Computed values

formula  case  method  remark  result
W(CO)₆ adsorbed on fluorinated bixbyite In₂O₃(111) with 3.4 bridging F per nm²  molecular adsorption, coverage 0.56 nm⁻²  RPBE-D3//r2SCAN+rVV10  not checked against measurements  Ead (negative values indicate attraction to the surface) -0.53 eV
adsorbed CO on Mo(110) with preadsorbed F at 10.7 atoms/nm²  simulation cell of 1.12 nm² in the surface plane  RPBE//rev-vdW-DF2  the same calculation in rev-vdW-DF2 missed its lab check on clean surfaces; the layer rearranges into a higher form than its reference, and a lower one may exist; the layer has a lower arrangement that the search missed  adsorption energy, with more negative values meaning stronger binding -1.13 eV; shift in adsorption energy vs. the clean surface (positive if weaker) 0.32 eV